Calculated properties

We ran TM on P substituting for S in Ac2SH4 [R-3m] (1 in 7) and found that its total spin magnetic moment of the cell is 1 μ_B and its maximum local spin moment is 0.284 μ_B. When the Ti2FeSi2 (010) surface [C2/m] (film thickness 7.5 Å) is calculated with r2SCAN+rVV10, the theoretical band gap is 0.0 eV. When a substitutional antimony impurity at the tellurium site (SbTe) in MoWSe3Te [P-3m1] (1/8 substitution) is calculated with PET-OMat-S+D3(BJ) (machine-learned potential), the substitutional energy is 0.7 eV. We ran hybrid DFT (HSE06) on a substitutional lithium impurity at the zinc site (LiZn) in ZnRh3 [I4/mmm] (1/8 substitution) and found that its D(E) averaged from about 0.4 eV below to about 0.4 eV above E_F is 0.575 states/eV per atom. When ZrTi2MoZn2 [Cmmm] is calculated with DFT (PBEsol), the bulk modulus K is 131 GPa. We ran hybrid DFT (HSE06) on ScLuLa2O6 [P3m1] and found that its length of lattice vector a is 3.726 Å, its c-axis lattice parameter is 11.83 Å, its mass density is 6.934 g cm⁻³, its average nearest-neighbor distance is 2.233 Å and its shortest interatomic distance d_min is 1.989 Å. When the ZrLa2MgO6 (010) surface [P21/c] (film thickness 8.6 Å) is calculated with WC, the ionization energy is 5.4 eV. We ran DFT (r2SCAN) on the RuKO3 (010) surface [P21/c] (film thickness 8.2 Å) and found that its ionization energy is 4.9 eV. When a neutral niobium vacancy defect (VNb) in barium manganese niobate (Ba3MnNb2O9) [P-3m1] (30-atom simulation cell) is calculated with DFT (r2SCAN), the total spin magnetic moment of the cell is 5 μ_B and the maximum local spin moment is 2.583 μ_B. We ran r2SCAN+D3(BJ) on Sn3Te2S2 [P-1] and found that its D(E) averaged from about 0.4 eV below to about 0.4 eV above E_F is 0.347 states/eV per atom. We ran HSE12s on the Cr3V5 (110) surface [P4/mmm] (film thickness 4.1 Å) and found that its theoretical band gap is 0.0 eV. When CaP2O4H4 [C2/c] is calculated with HSE06+D3(BJ), the theoretical maximum gap around the Fermi energy is 7.062 eV and the theoretical energy separation between the highest filled and lowest empty states is 7.062 eV.